r2SCAN gives a Ga atom (neighbours O at 1.79, 1.84 and 1.84 Å; nearest metal Ga at 3.01 Å; 2.02 Å from the defect) with the most spin in its sphere at an O vacancy holding one H (charge 0; as H on metal; the missing O was bonded to 1 In, 1 Ga and 2 Zn; nearest metals Ga at 2.0 Å, In at 2.1 Å, Zn at 2.1 Å, Ga at 2.9 Å and Zn at 3.3 Å) in amorphous InGaZnO4 quenched at 3 K/ps (remark: a learned potential made the glass; this form is never the stable one in HSE06) a s-projected atomic spin population (PAW sphere) of 0.065 electrons, a p-orbital spin population in the atom's PAW sphere of 0.089 electrons and a local d spin magnetization in the PAW sphere of 0.010 electrons.